PBEsol ΔSCF on r2SCAN+rVV10 geometries gives a C atom (in C8H23HfN4; bonded to 3 H and N; C-N 1.47 Å; one of 2 alike) of the adsorbed product of the step O-Hf(NEtMe)3* + Me2NNH2 → O-Hf(NEtMe)2(NHNMe2)* + HNEtMe (earlier: Hf(NEtMe)4 binds at O-H and loses NEtMe as HNEtMe) on (101) face of alpha-cristobalite SiO2 carrying 4.9 hydroxyls per square nanometre as single silanols (θ = 0.61 nm⁻²) (remark: its lab check passed, but had no case like this; the product may have lower forms) a core-level C 1s binding energy (from the vacuum level of the adsorbate-free surface, calibrated to one measured line) of 291.17 eV. PBEsol ΔSCF on r2SCAN+rVV10 geometries predicts that a C atom (in CO; bonded to O, and to 2 Si of the surface) of reacted CO (inserted into a surface Si-Si bond) on 2×1-reconstructed Si(100) slab with both atoms of every dimer singly H-terminated (θ = 0.85 nm⁻²) (remark: other products may be lower; less sure, as electrons probably drifted into a level that the hole pulls down) has a core-level C 1s binding energy (from the vacuum level of the adsorbate-free surface, calibrated to one measured line) of 290.26 eV.